DFT results

| Formula | Symmetry | Method | Result |
|---|---|---|---|
| tetragonal RhPdP | P4/nmm | r²SCAN | average Bader volume per Rh atom 13.9 Å^3; average Bader volume per Pd atom 16.3 Å^3; average Bader volume per P atom 12.9 Å^3 |
| hexagonal MnPtAl | P63/mmc | r²SCAN | Mn-projected spin moment magnitude from a calculation with spin-orbit coupling 3.95 μB; total ms (with SOC) 3.98 μB per formula unit |
| orthorhombic CoMn2O6 | Cmce | r2SCAN+U+rVV10 | formation energy relative to the convex hull 126 meV/atom; volumetric mass density 4.68 g/cm3 |
| C15H13ClO5 | P-1 | r2SCAN+rVV10 | EFG tensor eigenvalue Vzz for Cl 37.2 ×10²¹ V/m²; ηQ(Cl) 0.11; absolute value of the nuclear quadrupole coupling constant of chlorine 73.5 MHz; Cl NQR frequency ν_NQR (highest line) 36.8 MHz |